Computed values

Q: What does DFT-PBE give for Ta2O5 [Pmmn] (-2.25% biaxial strain in the (100) plane)?
A: The hole mass (harmonic mean over directions) is 2.101 m_e, the energy relative to the unstrained cell is 19.23 meV/atom and the mean in-plane stress, positive in tension is -10.36 GPa.

Q: What does DFT-PBE give for HfTiO4 [P-421m] (-1% uniaxial strain along [100])?
A: The hole mass (harmonic mean over directions) is 2.466 m_e, the energy relative to the unstrained cell is 0.553 meV/atom and the uniaxial stress, positive in tension is -1.393 GPa.

Q: What does MACE-MPA-0 (machine-learned potential) give for Zr2PbSrO6 [No. 25]?
A: The lowest optical phonon at the zone centre (negative if imaginary) is 50.23 cm⁻¹.

Q: What does DFT (r2SCAN) give for ZrHf2O6 [No. 71]?
A: The lowest optical phonon at the zone centre (negative if imaginary) is 87.74 cm⁻¹.

Q: What does PBE+D3(BJ) give for Mo2SSe2Te [P3m1] (+1.5% biaxial strain in the (0001) plane)?
A: The energy relative to the unstrained cell is 5.661 meV/atom and the mean in-plane stress, positive in tension is 3.073 GPa.

Task: estimate the DFT-PBE result for Zr2N2O [No. 139].
Answer: density 4.183 g/cm³, mean distance to the nearest neighbour 2.049 Å, lattice constant a 4.027 Å, lattice constant c 11.09 Å and mean distance from the Zr site to its 4 nearest neighbours 2.118 Å

Task: estimate the DFT-PBE result for α-cristobalite SiO2 [P41212] (-0.5% uniaxial strain along [001]).
Answer: lowest optical phonon at the zone centre (negative if imaginary) 43.25 cm⁻¹

Q: What does MACE-MPA-0 (machine-learned potential) give for Zn2SSe [No. 115] (remark: without LO-TO splitting)?
A: The top optical phonon is 264 cm⁻¹.

Q: What does DFT-PBE give for SnSiO4 [No. 164]?
A: The lattice constant a is 5.584 Å, the lattice constant c is 9.936 Å, the density is 2.609 g/cm³ and the mean distance to the nearest neighbour is 1.742 Å.

Q: What does DFT (LDA) give for VTa2C3 [No. 12] (C2/m atomic arrangement) (remark: doubtful: it includes the strain energy of another functional's geometry)?
A: The energy of formation is -0.63 eV per atom.

Q: What does DFT-PBEsol give for Ti [Fm-3m]?
A: The lattice constant a is 4.052 Å, the density is 4.780 g/cm³ and the mean distance to the nearest neighbour is 2.865 Å.
Experimentally, Ti (P63/mmc) has a density of 4540 kg/m³ (at STP). Experimentally, Ti (fcc, Fm-3m) has a = 4.02 Å (film, nanostructure, nanocrystalline, initial growth stage, ion-beam sputtered).

Q: What does PBE+U give for GdWFe11 [Imm2]?
A: The net moment is 1.06 μB per atom.

Task: estimate the rVV10 result for AlB2N3 [C2/m].
Answer: volume 10.8 Å³ per atom

Q: What does DFT (r2SCAN) give for C15 Zn2Zr?
A: The bulk modulus is 113 GPa.

Task: estimate the optB88-vdW result for BiTiO3 [No. 148] (remark: doubtful).
Answer: hole mass (harmonic mean over directions) 1.735 m_e

Task: estimate the DFT (LDA) result for Pb4AsTe2Br [No. 1] (P1 atomic arrangement) (remark: doubtful: it includes the strain energy of another functional's geometry).
Answer: energy of formation -0.37 eV per atom